First-principles data

Formula & System & Method & Remark & ¹⁷O QCC (C_Q) [MHz] \\
\hline
non-crystalline In-Ga oxide of metal composition In:Ga = 1:2 & O atom (bonded to 2 In and 1 Ga; 3.81 Å from the defect) at an O vacancy holding one H (charge -1; as H on metal; the missing O was bonded to 2 Ga; nearest metals Ga at 1.4 Å, Ga at 1.7 Å, Ga at 2.6 Å, In at 2.9 Å and In at 3.5 Å) & HSE06 on r²SCAN geometries & such values missed their lab check; a learned potential made the glass; metals trap two of the electrons, and in HSE06 such forms are almost never as stable as charge +1 & 5.52 \\
non-crystalline In-Ga oxide of metal composition In:Ga = 1:5 & O atom (bonded to 1 In and 2 Ga at 1.84 to 2.14 Å) (the lower in coupling of 2 such), defect-free, melt-quenched sample 3 & r²SCAN with semicore states & such values missed their lab check; a learned potential made the glass & 4.53 \\